First-principles data

BaNiCu2 in R-3m, no. 166; r2SCAN; average DOS within approximately ±0.2 eV of the Fermi level: 0.557 states/eV per atom; average electron speed at the Fermi level: 4.668 10⁵ m/s; isotropic shear modulus μ (Hill approximation): 22.56 GPa; Young's modulus E in the Hill approximation: 60.51 GPa; C11: 143.8 GPa; C12: 56.10 GPa
ordered Ti0.8Zr0.2Se2 in P-3m1, no. 164; r²SCAN+D3(BJ); V/N: 22.5 Å3/atom
PbTiP2O8 in C2/m, no. 12, on the lattice of CaTiP2O8; PBEsol; orientationally averaged effective hole mass (harmonic average): 0.972 m₀
CsAgC2 in P42/mmc, no. 131; HSE06; lowest photon energy hν with α ≥ 10 μm⁻¹: 4.128 eV; optical reflectance for 589 nm light: 7.586 %; RI at 589 nm: 1.760; k at 589 nm: 0.000; RI at 193 nm: 1.466; k at 193 nm: 0.483
PdSnBi in R-3m, no. 166; r²SCAN+D3(BJ); enthalpy of formation: -0.27 eV/atom
Zr3IrCo2 in P-3m1; SevenNet-0 (machine-learned potential); enthalpy of formation: -0.46 eV/atom
Ti3V2 in R-3m; SOGGA11; V/N: 16.6 Å3/atom
TaMoNiAl in F-43m, no. 216, -0.75% uniaxial strain along [001]; LDA; calculated band gap: 0.00 eV
ZnIn4P4Se in R3m, +0.8% biaxial strain in the (0001) plane; PBEsol; calculated minimum direct band gap: 0.492 eV
VGe2 (vanadium digermanide) in P6222, no. 180, +2.4% biaxial strain in the (11-20) plane; r2SCAN; average DOS within approximately ±0.2 eV of the Fermi level: 0.622 states/eV per atom; strain-induced change in total energy: 17.16 meV per atom; average in-plane normal stress (+ tensile, − compressive): 7.706 GPa
KSbF6 (potassium hexafluoroantimonate) in Fm-3m, no. 225, +1% uniaxial strain along [001]; r2SCAN; conduction-band effective mass: 1.07 m₀
NiTi2Ge2 in C2/m, no. 12; SevenNet-l3i5 (machine-learned potential); bulk modulus B0: 132 GPa
Ba3Li3CdAu4 in Cm, on the lattice of Ba3Mg3CdAu4; r2SCAN; average DOS within approximately ±0.4 eV of the Fermi level: 0.506 states/eV per atom
ordered Sn0.5Si2.5N4 in I-4, no. 82; PBEsol; conduction-band effective mass: 0.39 m₀
Al3MoC4 in R-3m, no. 166; PBEsol; enthalpy of formation: 0.28 eV/atom
Sr3PbSn2O9 in P-3m1, no. 164; r2SCAN; optical reflectance for 589 nm light: 13.87 %; RI at 589 nm: 2.166; k at 589 nm: 0.190; RI at 193 nm: 2.640; k at 193 nm: 0.623
RbKCuAs in P21/m, no. 11; LDA; calculated band gap: 0.84 eV
ZnCuAl4O8 in F-43m, no. 216, at 8 GPa; PBEsol; average DOS within approximately ±0.4 eV of the Fermi level: 0.244 states/eV per atom; spin polarization near the Fermi level: -75.21 %; largest local spin magnetic moment μ_spin: 0.620 Bohr magnetons
ordered Ba0.5Ca1.5Rh3Cu in R3m, no. 160; SOGGA11; average DOS within approximately ±0.4 eV of the Fermi level: 0.957 states/eV per atom
Ba2CaB2O6 in R-3m, no. 166; WC; orientationally averaged effective hole mass (harmonic average): 1.465 m₀; C11: 168.9 GPa; C12: 135.3 GPa; C13: 57.75 GPa; C33: 84.40 GPa
Co2Ni3Cu2Al7 in Amm2, no. 38, -1% biaxial strain in the (010) plane; r2SCAN; lattice parameter a: 2.820 Å; b-axis length: 4.099 Å; c-axis length: 28.36 Å; density: 6.177 g/cm3; average nearest-neighbor distance ⟨dNN⟩: 2.443 Å; shortest bond length from Al to its first coordination sphere: 2.405 Å
Ge3SeTe2 in P3m1, no. 156; rSCAN; orientationally averaged effective hole mass (harmonic average): 0.283 m₀
Nb2MoSe2Te4 in P3m1, no. 156; rev-vdW-DF2; average DOS within approximately ±0.2 eV of the Fermi level: 0.865 states/eV per atom
ZnSnSSe in P63mc, no. 186, +1% biaxial strain in the (0001) plane, other dimensions held; GLLB-SC; orientationally averaged effective hole mass (harmonic average): 0.685 m₀